Calculations on the point defect Bᵢ in diamond cubic elemental silicon (charge -1, C1 but nearly Cs symmetry, local vibrational mode: the 2nd highest of 3, mainly a stretch of Si-B) with PBEsol at r2SCAN's lattice yield a harmonic wavenumber for a supercell of 64 lattice sites with single-k-point sampling of 593 cm-1. With rev-vdW-DF2, we obtain for the band of the antisymmetric Si-Cl stretch of Cl bonded to Si (one mode per cell) at the reacting site after the step O-H* + SiHCl3 → O-SiHCl2* + HCl on amorphous SiO2 with 4.1 OH per nm² (1.5 nm² cell) (remark: such values missed their lab check in r2SCAN+rVV10; one small patch, and a learned potential made the glass; the product may have lower forms) a ν̃_harm of 557 cm-1.